At the r²SCAN level, CaV2O6 (calcium metavanadate) [C2/c] shows a theoretical lowest direct bandgap of 3.55 eV.

At the r²SCAN level, Sr6(BP4O16)(PO4) [I-4c2] shows a theoretical lowest direct bandgap of 5.50 eV.

At the r²SCAN+rVV10 level, ZnCl2 (zinc chloride) [I-42d] shows a theoretical lowest direct bandgap of 4.60 eV.

At the r²SCAN+U level, Sr2Mn2SnO8 [C2/m] shows a theoretical lowest direct bandgap of 2.25 eV and a bandgap calculated with spin–orbit coupling (SOC) of 2.08 eV.

According to r²SCAN+rVV10, Cd5TeS4 [I-4m2] has a theoretical lowest direct bandgap of 0.94 eV and a bandgap calculated with spin–orbit coupling (SOC) of 0.75 eV. As measured, CdS0.8Te0.2 (alloy, wurtzite, P63mc) has an optical gap of 2.0 eV (film, direct allowed transition, optical transmission).

At the r²SCAN+U level, V5O12 [C2] shows a theoretical lowest direct bandgap of 1.28 eV.